First-principles data

1. ordered Ta0.5Nb0.5Se4 (space group #89), (100)-oriented surface, film thickness 5.9 Å: PBEsol E_surf 0.19 J/m²
2. Th2S3-type titanium sesquioxide (space group #62), (100)-oriented surface, film thickness 11.8 Å: MACE-MPA-0 (machine-learned potential) E_surf 0.72 J/m²